Computed values

We ran r2SCAN on an O atom (bonded to 4 In; 3.60 Å from the defect) at interstitial H (charge -1; as a hydroxyl; nearest metals Zn at 2.3 Å, In at 2.5 Å, Ga at 2.6 Å, In at 2.8 Å and In at 3.4 Å) in non-crystalline In–Ga–Zn oxide with [In]:[Ga]:[Zn] = 3:2:1 (remark: not checked against measurements; a learned potential made the glass; it may ionize in a larger cell; metals trap two of the electrons, and in HSE06 such forms are almost never as stable as charge +1; without the cell's charged background, about 0.2 eV higher per unit of positive charge; with the core hole its sign may differ) and found that its initial-state ΔBE(O 1s) vs. the O mean in the defect-free film is -0.09 eV and its initial-state O 1s core-level binding energy shift relative to the same atom in the defect-free structure is -0.61 eV. When the reaction Ni(Me-amd)2* → Ni(Me-amd)* + Me-amd* on Si-terminated NiSi2(111) (Me-amd: N,N'-dimethylacetamidinate) is calculated with RPBE//rev-vdW-DF2 (remark: this method puts whole depositions too far uphill), the reaction energy at infinite separation of the adsorbed species is -1.32 eV.